First-principles data

According to harmonic transition-state theory on RPBE//rev-vdW-DF2, the reaction AlHCl2* → AlHCl* + Cl* on Al-terminated Al3Ti(110) has a log10 of the forward rate constant in s⁻¹ at 200 °C of 9.8, a log10 of the forward rate constant in s⁻¹ at 300 °C of 10.3, a log10 of the forward rate constant in s⁻¹ at 400 °C of 10.7, a log10(k_rev/s⁻¹) at 300 °C, per site at unit coverages of 11.6 and a log10 of the reactive sticking probability at 300 °C of 0.0.
According to DFT-r2SCAN, Ir on a lattice site in diamond (C) (charge -1) (remark: such values missed their lab check) has a C 1s initial-state CLS (binding-energy scale, perfect-crystal reference) of one atom at a distance of 1.8 Å from the defect centre of -3.07 eV, an initial-state C 1s BE shift vs. the perfect crystal (avg. of 3 atoms, 1.9 Å from defect center) of -1.62 eV, an initial-state C 1s BE shift vs. the perfect crystal (avg. of 3 atoms, 2.4 Å from defect center) of -0.86 eV, an initial-state C 1s BE shift vs. the perfect crystal (avg. of 6 atoms, 2.6 Å from defect center) of -0.74 eV, an initial-state C 1s BE shift vs. the perfect crystal (avg. of 3 atoms, 2.8 Å from defect center) of -0.93 eV and a C 1s initial-state CLS (binding-energy scale, perfect-crystal reference) of one atom at a distance of 3.7 Å from the defect centre of -0.88 eV.
According to rev-vdW-DF2, one hafnium atom incorporated in gamma-phase TiAl at the aluminum lattice site 5.5 Å below the (110) surface terminated by aluminum (indices of the four-atom cell) has a height h of Hf above the top atoms of the bare surface of -5.49 Å, a shift of Hf from its lattice site of 0.05 Å, a minimum Hf–Ti interatomic distance of 2.83 Å, a minimum Hf–Al interatomic distance of 2.86 Å, a QTAIM charge of Hf of -0.10 e and a largest atomic displacement in the host lattice of 0.11 Å.
According to r²SCAN+rVV10, Pca2₁ HfO2 with 3.12% Mg on cation sites, compensated by vacancies on 1.56% of O sites (clamped to the polar phase's (001) plane at 0% biaxial strain, in its own lowest orientation, one quasi-random Hf31MgO63 cell) (remark: not checked against measurements) has an energy referenced to the polar Pca21 film of 0.0 meV per formula unit.
According to DFT-r2SCAN, an O atom (bonded to 1 In, 1 Ga and 2 Zn; to 1 In, 1 Ga and 1 Zn without the defect; 3.51 Å from the defect) at an O vacancy (charge +2; the missing O was bonded to 1 In, 1 Ga and 1 Zn; nearest metals In at 1.9 Å, Zn at 2.0 Å, Ga at 2.5 Å, Ga at 3.1 Å and Ga at 3.3 Å) in amorphous InGaZnO4 cooled from the melt at 270 K/ps (remark: not checked against measurements; a learned potential made the glass; without the cell's charged background, about 0.2 eV higher per unit of positive charge; with the core hole its sign may differ) has an initial-state O 1s core-level binding energy shift relative to the O average in the defect-free film of -0.22 eV and an O 1s binding energy shift in the initial-state approximation, relative to the same atom without the defect of 0.05 eV.
At the PBE0-D3(BJ) level, the gas-phase reaction PH2(iPr) → PH3 + propene (remark: not checked against measurements) shows a reaction enthalpy ΔHr at T = 298 K of 102.5 kJ mol⁻¹ and a reaction entropy at 298 K and 1 bar of 152 J/(mol K).
According to LAK + Boltzmann transport with a constant mean free path, hexagonal La7Pt3 [P63mc] (r2SCAN structure) (remark: not checked against measurements) has an orbital MR (B ⊥ I, Bλ = 100 T nm, three-axis average) of 5.4 %, an orbital MR (B ⊥ I, Bλ = 1000 T nm, three-axis average) of 130 %, an ordinary (orbital) longitudinal magnetoresistance averaged over three axes at a field–mean-free-path product of 100 T nm of 2.5 % and an ordinary (orbital) longitudinal magnetoresistance averaged over three axes at a field–mean-free-path product of 1000 T nm of 36 %.
According to ωB97M-V//ωB97X-D3(BJ), the MoO2F2···SiH3 pre-reaction complex for gas-phase abstraction leading to MoO2F + SiH3F (doublet) (remark: not checked against measurements) has a relative enthalpy at 298 K (vs. separated reactants) of -17.1 kJ mol⁻¹.
According to DD-PBE0 on HSE06 geometries, a missing Si atom in 4H-SiC (4H polytype, charge -2, spin 1, on the quasi-cubic site of Si, about Cs symmetry, nucleus: Si with 4 C at 1.82 to 1.91 Å, 3.68 Å from the atom with the most spin, mean of 4 alike) (remark: not fully relaxed; the isotropic part lacks core polarization) has a Si-29 contact hyperfine constant of 12.4 MHz and a b(²⁹Si) (A∥ = a + 2b) of 0.28 MHz.
At the rev-vdW-DF2 level, the reaction MoO2F2* + Zn* → MoO2F* + ZnF* on Mo(110) (remark: this method missed its lab check; the saddle is only one stage's, and another may be higher; a lower path, on which other bonds change too, may exist; the barrier may be too low, as DFT didn't follow the whole path; DFT didn't follow the whole path) shows an activation barrier with respect to the separately adsorbed reactants of 0.92 eV.
According to ωB97X-D3(BJ), gaseous SiMe(OH)3⁺ (doublet, cation of: trihydroxy(methyl)silane) has a Si–C separation of 2.212 Å, a center-to-ligand Si-O separation of 1.589 Å, an angle C-Si-O of 99 °, a minimum O-Si-O angle of 117 ° and a largest ∠O–Si–O of 118 °.
According to optB88-vdW//rev-vdW-DF2, the reaction Ti(CH3CH(CH3)O)3(NH)* + H* → Ti(CH3CH(CH3)O)2(NH)* + CH3CH(CH3)OH* on N/Ti-terminated TiN(100) (remark: the same calculation in rev-vdW-DF2 missed its lab check; the saddle is only one stage's, and another may be higher; DFT didn't follow the whole path) has an activation barrier with respect to the separately adsorbed reactants of 1.42 eV.